Computed values

orthorhombic HCdOF (Pmn2₁) | r²SCAN+rVV10 | enthalpy of formation: -1.7 eV per atom
Pt3Sn2 (Pnma), (001) surface, 8.8 Å film | HISS (remark: doubtful: it includes the strain energy of another functional's geometry) | γ_surf: 1.0 J/m2
rhombohedral V₃CoGaSe₈ (R3m), neutral antisite gallium on the selenium sublattice (Ga_{Se}) (next to 1 Co, 1 Ga and 2 V), 26 atoms per supercell | HSE06 | net spin magnetisation per cell: 10.3 μB | max. atomic spin moment ms: 1.655 μB
Ba2RhPdGa (P4/nmm), (100) surface, 8.9 Å film | PBEsol | γ_surf: 0.7 J/m2